Task: estimate the HSE06 on r2SCAN geometries result for an O atom (bonded to 1 In, 1 Ga and 1 Zn; 3.49 Å from the defect) at an O vacancy holding one H (charge +1; as H on metal; the missing O was bonded to 1 In, 1 Ga and 1 Zn; nearest metals Ga at 1.5 Å, Zn at 2.4 Å, In at 3.3 Å, Zn at 3.4 Å and Zn at 3.4 Å) in low-density non-crystalline InGaZnO$_{4}$ (mass density 5.24 g/cm³) (remark: such values missed their lab check; a learned potential made the glass).
Answer: NQCC C_Q for ¹⁷O 5.25 MHz